First-principles data

Task: estimate the PBEsol on rescaled r²SCAN geometries result for cleavage along the (10-10) plane of hexagonal hafnium metal (P6_3/mmc, #194) (cut between atomic planes 1.84 Å apart) (remark: not checked against measurements; may be of another magnetic state).
Answer: work of cleavage into two relaxed (1×1) surfaces 4.08 J/m^2, sum of the unrelaxed surface energies of the two cleavage faces (γ_1 + γ_2) 4.15 J/m^2 and maximum traction under rigid separation (estimated at the r2SCAN peak-traction opening) 20.5 GPa

Task: estimate the r²SCAN+rVV10 on r²SCAN geometries result for cleavage on the (100) plane of Cu3Pt (Pm-3m) (L12 structure, cut between atomic planes 1.84 Å apart, with Cu and Pt outermost on one side and Cu on the other) (remark: not checked against measurements).
Answer: work of cleavage into two relaxed (1×1) surfaces 4.44 J/m^2, sum of the unrelaxed surface energies of the two cleavage faces (γ_1 + γ_2) 4.48 J/m^2 and maximum traction under rigid separation (estimated at the r2SCAN peak-traction opening) 28.1 GPa

Task: estimate the r²SCAN+rVV10 on r²SCAN geometries result for cleavage on the (11-20) plane of ZrB2 (P6/mmm) (AlB2-type structure, cut between atomic planes 1.58 Å apart, with Zr and B outermost on both sides) (remark: not checked against measurements).
Answer: work of cleavage into two relaxed (1×1) surfaces 7.69 J/m^2, sum of the unrelaxed surface energies of the two cleavage faces (γ_1 + γ_2) 8.06 J/m^2 and maximum traction under rigid separation (estimated at the r2SCAN peak-traction opening) 57.4 GPa

Q: What does HSE06 on r²SCAN geometries give for cleavage on the (111) plane of AlAs (F-43m) (cut between atomic planes 2.46 Å apart, with Al outermost on one side and As on the other) (remark: not checked against measurements; may depend on the slab's thickness)?
A: The work of cleavage into two relaxed (1×1) surfaces is 3.06 J/m^2.

Task: estimate the PBEsol on rescaled r²SCAN geometries result for cleavage along the (001) plane of tetragonal copper dialuminide (I4/mcm, #140) (C16 structure, cut between atomic planes 1.20 Å apart, with Cu outermost on one side and Al on the other) (remark: not checked against measurements).
Answer: work of cleavage into two relaxed (1×1) surfaces 3.04 J/m^2, sum of the unrelaxed surface energies of the two cleavage faces (γ_1 + γ_2) 3.29 J/m^2 and maximum traction under rigid separation (estimated at the r2SCAN peak-traction opening) 18.2 GPa

Q: What does r²SCAN give for cleavage on the (110) plane of VAl3 (I4/mmm) (D022 structure, cut between atomic planes 1.32 Å apart, with Al outermost on one side and V and Al on the other) (remark: not checked against measurements; r2SCAN probably overstates the clean faces' magnetism)?
A: The work of cleavage into two relaxed (1×1) surfaces is 3.95 J/m^2, the sum of the unrelaxed surface energies of the two cleavage faces (γ_1 + γ_2) is 4.11 J/m^2, the critical cleavage stress σ_c for rigid separation is 30.0 GPa, the critical opening δ_c at peak cohesive stress is 0.45 Å and the unrelaxed cleavage energy per broken bond is 0.47 eV.

Task: estimate the PBEsol on rescaled r²SCAN geometries result for cleavage on the (110) plane of SnO2 (P42/mnm) (rutile-type structure, cut between atomic planes 0.75 Å apart, with O outermost on both sides) (remark: not checked against measurements).
Answer: work of cleavage into two relaxed (1×1) surfaces 2.35 J/m^2, sum of the unrelaxed surface energies of the two cleavage faces (γ_1 + γ_2) 3.05 J/m^2 and maximum traction under rigid separation (estimated at the r2SCAN peak-traction opening) 25.1 GPa

Q: What does r²SCAN give for cleavage through a sheet of V on Mo sites in the (100) plane of Mo (Im-3m) (2.52 V per nm² or 1 per 4 primitive cells of the plane, neutral cell, cut between atomic planes 1.58 Å apart) (remark: not checked against measurements; r2SCAN probably overstates the clean faces' magnetism)?
A: The relaxed W_sep (total for the two surfaces) is 6.81 J/m^2.

Q: What does r²SCAN give for cleavage along the (0001) plane of hexagonal titanium diboride (P6/mmm, #191) (AlB2-type structure, cut between atomic planes 1.61 Å apart, with Ti outermost on one side and B on the other) (remark: not checked against measurements; r2SCAN probably overstates the clean faces' magnetism)?
A: The work of cleavage into two relaxed (1×1) surfaces is 8.54 J/m^2, the sum of the unrelaxed surface energies of the two cleavage faces (γ_1 + γ_2) is 8.75 J/m^2, the critical cleavage stress σ_c for rigid separation is 53.7 GPa, the critical opening δ_c at peak cohesive stress is 0.66 Å and the unrelaxed cleavage energy per broken bond is 0.72 eV.

Q: What does PBEsol on rescaled r²SCAN geometries give for cleavage on the (0001) plane of ZnO (P63mc) (wurtzite structure, cut between atomic planes 1.98 Å apart, with Zn outermost on one side and O on the other) (remark: not checked against measurements; may depend on the slab's thickness)?
A: The work of cleavage into two relaxed (1×1) surfaces is 3.57 J/m^2 and the sum of the unrelaxed surface energies of the two cleavage faces (γ_1 + γ_2) is 4.03 J/m^2.

Task: estimate the r²SCAN+rVV10 on r²SCAN geometries result for cleavage along the (110) plane of cubic iridium (Fm-3m, #225) (with a stepped cut in a cell of 2.72 × 7.69 Å) (remark: not checked against measurements; r2SCAN probably overstates the clean faces' magnetism).
Answer: relaxed W_sep (two-surface total, lowest-energy r2SCAN geometry found) 7.14 J/m^2

Q: What does PBEsol on rescaled r²SCAN geometries give for cleavage along the (100) plane of cubic cadmium(II) telluride (F-43m, #216) (cut between atomic planes 1.64 Å apart, with Te outermost on one side and Cd on the other) (remark: not checked against measurements; may be of another magnetic state; the clean faces are a reconstruction, which may need heat to form; may depend on the slab's thickness)?
A: The work of cleavage into two relaxed (1×1) surfaces is 1.925 J/m^2.

Q: What does PBEsol on rescaled r²SCAN geometries give for cleavage through a sheet of Zr on Ru sites in the (0001) plane of Ru (P63/mmc) (3.95 Zr per nm² or 1 per 4 primitive cells of the plane, neutral cell, cut between atomic planes 2.13 Å apart) (remark: not checked against measurements)?
A: The relaxed W_sep (total for the two surfaces) is 5.44 J/m^2.

Q: What does r²SCAN give for cleavage along the (111) plane of cubic hafnium monocarbide (Fm-3m, #225) (cut between atomic planes 1.34 Å apart, with Hf outermost on one side and C on the other) (remark: not checked against measurements; r2SCAN probably overstates the clean faces' magnetism; may depend on the slab's thickness)?
A: The work of cleavage into two relaxed (1×1) surfaces is 10.50 J/m^2.

Q: What does PBEsol on rescaled r²SCAN geometries give for cleavage along the (111) plane of cubic cadmium(II) selenide (F-43m, #216) (cut between atomic planes 2.65 Å apart, with Cd outermost on one side and Se on the other) (remark: not checked against measurements; may depend on the slab's thickness)?
A: The work of cleavage into two relaxed (1×1) surfaces is 1.771 J/m^2 and the sum of the unrelaxed surface energies of the two cleavage faces (γ_1 + γ_2) is 1.867 J/m^2.

Task: estimate the PBEsol on rescaled r²SCAN geometries result for cleavage along the (110) plane of orthorhombic titanium disilicide (Cmcm, #63) (C49 structure, axes a < c < b, cut between atomic planes 0.70 Å apart, with Ti outermost on both sides) (remark: not checked against measurements; may be of another magnetic state).
Answer: work of cleavage into two relaxed (1×1) surfaces 4.23 J/m^2, sum of the unrelaxed surface energies of the two cleavage faces (γ_1 + γ_2) 4.64 J/m^2 and maximum traction under rigid separation (estimated at the r2SCAN peak-traction opening) 30.3 GPa

Q: What does r²SCAN+rVV10 on r²SCAN geometries give for cleavage along the (10-10) plane of trigonal Ni2Al3 (P-3m1, #164) (D513 structure, cut between atomic planes 1.16 Å apart, with Al outermost on one side and Ni and Al on the other, reconstructed in a cell of 6.30 × 6.30 Å at 101°) (remark: not checked against measurements)?
A: The relaxed W_sep (two-surface total, lowest-energy r2SCAN geometry found) is 4.23 J/m^2.

Task: estimate the r²SCAN+rVV10 on r²SCAN geometries result for cleavage along the (10-10) plane of trigonal Pd2Al3 (P-3m1, #164) (D513 structure, cut between atomic planes 1.22 Å apart, with Al outermost on one side and Pd and Al on the other) (remark: not checked against measurements).
Answer: work of cleavage into two relaxed (1×1) surfaces 3.52 J/m^2, sum of the unrelaxed surface energies of the two cleavage faces (γ_1 + γ_2) 3.81 J/m^2 and maximum traction under rigid separation (estimated at the r2SCAN peak-traction opening) 21.3 GPa

Q: What does RPBE on rescaled r²SCAN geometries give for cleavage along the (111) plane of cubic titanium monocarbide (Fm-3m, #225) (cut between atomic planes 1.25 Å apart, with C outermost on one side and Ti on the other) (remark: not checked against measurements; the clean faces are a reconstruction, which may need heat to form; may be of another magnetic state)?
A: The work of cleavage into two relaxed (1×1) surfaces is 9.11 J/m^2.

Task: estimate the r²SCAN+rVV10 on r²SCAN geometries result for cleavage along a (111) plane doped with Sn at Cu sites in cubic copper (Fm-3m, #225) (6.03 Sn per nm² or 1 per 3 primitive cells of the plane, neutral cell, cut between atomic planes 2.06 Å apart) (remark: not checked against measurements).
Answer: relaxed W_sep (total for the two surfaces) 2.27 J/m^2

Q: What does PBEsol on rescaled r²SCAN geometries give for cleavage on the (110) plane of CuBe (Pm-3m) (cut between atomic planes 1.89 Å apart, with Cu and Be outermost on both sides) (remark: not checked against measurements)?
A: The work of cleavage into two relaxed (1×1) surfaces is 4.04 J/m^2, the sum of the unrelaxed surface energies of the two cleavage faces (γ_1 + γ_2) is 4.06 J/m^2 and the maximum traction under rigid separation (estimated at the r2SCAN peak-traction opening) is 28.4 GPa.

Task: estimate the r²SCAN result for cleavage along the (101) plane of tetragonal titanium trialuminide (I4/mmm, #139) (D022 structure, with a stepped cut in a cell of 5.06 × 7.40 Å at 73°) (remark: not checked against measurements; r2SCAN probably overstates the clean faces' magnetism).
Answer: relaxed W_sep (two-surface total, lowest-energy r2SCAN geometry found) 3.76 J/m^2

Task: estimate the r²SCAN+rVV10 on r²SCAN geometries result for cleavage along the (001) plane of orthorhombic palladium monosilicide (Pnma, #62) (MnP-type structure, axes b < a < c, cut between atomic planes 0.89 Å apart, with Si outermost on both sides) (remark: not checked against measurements).
Answer: work of cleavage into two relaxed (1×1) surfaces 3.94 J/m^2, sum of the unrelaxed surface energies of the two cleavage faces (γ_1 + γ_2) 4.16 J/m^2 and maximum traction under rigid separation (estimated at the r2SCAN peak-traction opening) 25.4 GPa

Q: What does r²SCAN+rVV10 on r²SCAN geometries give for cleavage along the (10-10) plane of hexagonal magnesium metal (P6_3/mmc, #194) (cut between atomic planes 1.83 Å apart) (remark: not checked against measurements)?
A: The work of cleavage into two relaxed (1×1) surfaces is 1.586 J/m^2, the sum of the unrelaxed surface energies of the two cleavage faces (γ_1 + γ_2) is 1.606 J/m^2 and the maximum traction under rigid separation (estimated at the r2SCAN peak-traction opening) is 8.42 GPa.